Calculated properties

1. tetragonal In₂GaScN₄ (I4̄), biaxially strained by +1.6% in the (100) plane: DFT (PBEsol) energy difference ΔE with respect to the unstrained lattice 2.989 meV atom⁻¹, average in-plane normal stress (+ tensile, − compressive) 2.154 GPa